According to r2SCAN-D4/SMD//B3LYP-D4, the aqueous oxidation of the Ge-Ge bond of GeH(GeH3)(SiH3)-GeH3 (a cluster model of SiGe) by peracetic acid (single-step oxidation in 1 M etchant, 3 extra water molecules treated explicitly) (remark: this method missed its lab check) has a Gibbs free energy of the reactant complex relative to the separated reactants at 25 °C of 24.0 kJ mol⁻¹, a Gibbs energy of the transition state relative to the separated reactants (2 Ge-O bonds form, Ge-Ge breaks and O-O breaks, 25 °C) of 95.6 kJ/mol and a Gibbs free energy change from the separated reactants to the product complex at 25 °C of -308.9 kJ mol⁻¹.